Calculated properties

Cs2LiTlF6 (cesium lithium thallium fluoride) [Fm-3m, no. 225] was studied in r²SCAN, where its net magnetization equals 0.00 μB/atom. CsCl-type TaMo was studied in r²SCAN, where its net magnetization equals 0.00 μB/atom. YNiP2 [I-4m2] was studied in r²SCAN, where its net magnetization equals 0.00 μB/atom. bismuth antimonide [R3m, no. 160] was studied in rev-vdW-DF2, where its net magnetization equals 0.00 μB/atom. YMo16O44 [P1] was studied in r2SCAN+U, where its net magnetization equals 0.02 μB/atom. NaLiZnS2 (sodium lithium zinc sulfide) [P3m1, no. 156] was studied in r²SCAN, where its net magnetization equals 0.00 μB/atom. Within rev-vdW-DF2, AlAsSe3 [Cmc2_1, no. 36] is found to have a net magnetization of 0.00 μB/atom. Within DFT-LDA, pilsenite (Bi4Te3) is found to have a net magnetization of 0.00 μB/atom. Within r²SCAN, In4GeS4 [Pa-3, no. 205] is found to have a net magnetization of 0.00 μB/atom. Within LAK, LiSi2P3 [Cc, no. 9] is found to have a net magnetization of 0.00 μB/atom. Within r2SCAN+U, Ca2V3O8 [C2/m] (remark: the magnetic order is undecided) is found to have a net magnetization of 0.23 μB/atom. intermetallic YHfNi [P4/nmm, no. 129] was studied in r²SCAN, where its net magnetization equals 0.00 μB/atom.